Calculated properties

* orthorhombic In4AlPSb4 (space group Imm2), (010) surface, 11.2-Å-thick slab: HSE06 calculated energy gap 0.96 eV
* K2LiAgTiS4 (space group P1): HSE06 median optical transition energy 6.314 eV
* beta-tungsten diphosphide, substitutional Na on the W site, 1 out of 12: SevenNet-0 (machine-learned potential) ΔE_sub 1.39 eV
* hexagonal Ag3Zn3Al (space group P6_3/m): LDA mean density of states in a window of roughly ±0.4 eV centred on EF 0.237 states/eV per atom